At the HISS level, a (010)-oriented Ba2BiSbO6 surface (space group C2/m) (12.0 Å slab) shows a theoretical smallest direct gap of 3.183 eV.

According to DFT-HSE06, a (110)-oriented V5Mo4 surface (space group I4/mmm) (19.3 Å slab) has a work function of 4.81 eV.

At the DFT-r2SCAN level, a (001)-oriented Ca2RuSi2 surface (space group C2/m) (8.8 Å slab) shows a mean distance to the nearest neighbour of 2.605 Å, a distance between the film's outermost nuclei of 7.358 Å and a shortest distance between two atoms of 2.357 Å.

According to DFT-r2SCAN, Sr substituting for Ba (6-fold site) in Ba3Cr2O8 (space group R-3m) (1 in 6) (remark: doubtful: the cells may differ in a second way, such as a distortion that only some of them made, so their differences needn't come from the stated change) has a density of states within about 0.4 eV of the Fermi level of 0.258 states/eV per atom.